GGA-PBEsol gives WMo$_4$C$_5$ (tungsten molybdenum carbide) [No. 38] (-0.8% biaxial strain in the (001) plane) a density of electronic states g(E) within roughly 0.2 eV on either side of the Fermi level of 0.203 states/eV per atom, a strain energy of 3.529 meV atom⁻¹ and a direction-averaged in-plane stress σ$_{ip}$ (positive for tension) of -7.048 GPa.